Simulation summary

When a restructured amorphous Si3N4 surface bearing NH2 and NH following uptake of 3.4 HCl per nm² (1.16 nm² surface cell) is calculated with HSE06//r²SCAN+rVV10 (remark: a rebuilt layer, which a real surface needn't reach; one patch of a glass that a learned potential made; the starting surface has a lower form), the energy of the highest occupied electronic state in the slab's upper half, with the vacuum level at zero is -7.08 eV and the E_CBM − E_vac for the slab's top half is -1.76 eV.
We ran HSE06//r²SCAN+rVV10 on initially bare α-quartz SiO2(0001), closed by siloxane bridges, after replacing 2.8 O per nm² by S (1.44 nm² surface cell) and found that its energy of the highest occupied electronic state in the slab's upper half, with the vacuum level at zero is -7.14 eV and its E_CBM − E_vac for the slab's top half is -1.99 eV.
When amorphous Al2O3 with 0.9 oxygen atoms per nm² of its clean surface exchanged for bromine at 2 Br per O (1.11 nm² surface cell) is calculated with r²SCAN+rVV10 (remark: a rebuilt layer, which a real surface needn't reach; one patch of a glass that a learned potential made), the energy of the highest occupied electronic state in the slab's upper half, with the vacuum level at zero is -7.38 eV and the E_CBM − E_vac for the slab's top half is -3.44 eV.
When a rearranged form of bare monoclinic ZrO2(001), after replacing 5.6 O per nm² by S (1.07 nm² surface cell) is calculated with HSE06//r²SCAN+rVV10 (remark: a rebuilt layer, which a real surface needn't reach), the energy of the highest occupied electronic state in the slab's upper half, with the vacuum level at zero is -7.51 eV and the E_CBM − E_vac for the slab's top half is -4.40 eV.
When initially clean GaN(10-10) with 6.1 nm⁻² of N replaced, each by 3 F (0.99 nm² surface cell) is calculated with HSE06//r²SCAN+rVV10 (remark: a rebuilt layer, which a real surface needn't reach), the energy of the highest occupied electronic state in the slab's upper half, with the vacuum level at zero is -8.82 eV and the E_CBM − E_vac for the slab's top half is -5.34 eV.
We ran r²SCAN+rVV10 on AlN(0001), with NH2 on three in four of the top Al atoms and NH3 on the rest, after adsorbing 8.0 HCl per nm² (1.00 nm² cell) (remark: the polar slab has an unscreened field) and found that its energy of the highest occupied electronic state in the slab's upper half, with the vacuum level at zero is -6.23 eV.